First-principles data

formula  symmetry  case  observed  method  remark  surface energy [J/m2]
HfTiGe2Si2  C2  (100) surface, 6.5 Å film  -  PBE  doubtful: it includes the strain energy of another functional's geometry  1.57
matlockite-type BaFCl  P4/nmm  (100) surface, 4.4 Å film  -  rev-vdW-DF2  doubtful: it includes the strain energy of another functional's geometry  0.46
MnZnO2  P-6m2  (11-20) surface, 3.6 Å film  -  rigid-ion Morse (force field)  not the ground state  0.98
MgScGaO4 (magnesium scandium gallium oxide)  R3m  (11-20)-oriented surface, 6.6 Å film  -  MACE-MPA-0 (machine-learned potential)  -  1.07
theta-Al2O3(110)  -  11.4 Å film  Al2O3 (phase not stated): mean surface energy 0.905 J/m² (polycrystal)  SevenNet-0+D3(BJ) (machine-learned potential)  -  2.27
Cd2MgSe3 (cadmium magnesium selenide)  I-4m2  (100)-oriented surface, 8.6 Å film  -  PET-OMat-S+D3(BJ) (machine-learned potential)  -  0.50
MoAs2 (molybdenum arsenide)  C2/m  (100)-oriented surface, 7.9 Å film  -  PBEsol  -  1.37
intermetallic LiGa3(111)  Pm-3m  4.6 Å film  -  PET-OMat-S (machine-learned potential)  -  0.44
MoGaSi (molybdenum gallium silicide)  P3_212  (0001)-oriented surface, 13.2 Å film  -  RPBE  doubtful: it includes the strain energy of another functional's geometry  1.78
BiSi2NbO8(100)  I-4m2  6.9 Å film  -  PBE  -  0.41
intermetallic Cu2NiSn(100)  Pmmn  8.6 Å film  -  MACE-MPA-0 (machine-learned potential)  -  0.93
TiW2  Fmmm  (100) surface, 4.8 Å film  -  r²SCAN+rVV10  doubtful: it includes the strain energy of another functional's geometry  3.49
AgBiS2  R-3m  (11-20) surface, 6.0 Å film  -  PBEsol  -  0.66
rutile-type SiO2(001)  -  6.7 Å film  SiO2 (amorphous, fused silica): mean surface energy 0.3 J/m² (approximate, solid-vapour)  SevenNet-l3i5+D3(BJ) (machine-learned potential)  -  2.99
HfTiO4 (hafnium titanium oxide)  Pc  (010)-oriented surface, 5.3 Å film  -  LAK  doubtful: it includes the strain energy of another functional's geometry  0.75
LuY  R-3m  (10-10) surface, 6.0 Å film  -  PBE  doubtful: it includes the strain energy of another functional's geometry  1.09
SnGeO4  P21/c  (010) surface, 9.8 Å film  -  rigid-ion Morse (force field)  -  2.04
W2MoSi6 (tungsten molybdenum silicide)  Fmmm  (100)-oriented surface, 9.1 Å film  -  PET-OMat-S (machine-learned potential)  -  2.03
NiAs-type BiNi  P63/mmc  (10-10) surface, 10.7 Å film  -  PBE  doubtful: it includes the strain energy of another functional's geometry  0.69
NbFeCoSi (niobium iron cobalt silicide)  F-43m  (110)-oriented surface, 6.2 Å film  -  PBE  doubtful: it includes the strain energy of another functional's geometry  1.89
PtNiSi2 (platinum nickel silicide)  Pmc2_1  (010)-oriented surface, 5.8 Å film  -  PBEsol  -  2.29
Ni2Si  Pnma  (010) surface, 3.7 Å film  -  SevenNet-0 (machine-learned potential)  -  1.61
Zr2NbCN2(010)  Imm2  6.8 Å film  -  PET-MAD-S 1.6 (machine-learned potential)  -  1.48
TiSe  Pnma  (100) surface, 12.8 Å film  -  PBE  doubtful: it includes the strain energy of another functional's geometry  1.47
polar orthorhombic ZrO2(100)  -  7.9 Å film  ZrO2 (amorphous): mean surface energy 0.7 J/m² (surface enthalpy, derived from experimental data)  r2SCAN  doubtful: the cells may differ in a second way, such as a distortion that only some of them made, so their differences needn't come from the stated change  1.41
ScInN2 (scandium indium nitride)  P4/mmm  (110)-oriented surface, 6.9 Å film  -  PET-MAD-S 1.6 (machine-learned potential)  -  1.13
Hf3ZrN4 (hafnium zirconium nitride)  R-3m  (11-20)-oriented surface, 6.4 Å film  -  PET-OMat-S (machine-learned potential)  -  2.25
MoNiSi (molybdenum nickel silicide)  F-43m  (110)-oriented surface, 9.8 Å film  -  PBEsol  -  1.99
intermetallic TaMnIrAl(110)  F-43m  8.5 Å film  -  PBE  doubtful: it includes the strain energy of another functional's geometry  2.52
CSi4  C2/m  (010) surface, 7.0 Å film  -  PBE  doubtful: it includes the strain energy of another functional's geometry  1.08
TaIrSi2 (tantalum iridium silicide)  Pmn2_1  (110)-oriented surface, 10.0 Å film  -  revPBE  doubtful: it includes the strain energy of another functional's geometry  1.00
AgAlSSe(010)  Cc  4.2 Å film  -  PBE+D3(BJ)  doubtful: it includes the strain energy of another functional's geometry  0.50